chalcopyrite CuInSe2 (I-42d), (110) surface, 4.2 Å film
functional: DFT (PBEsol)
EA: 4.14 eV
experimental value: CuInSe2 (chalcopyrite, I-42d): electron affinity = 4.48 eV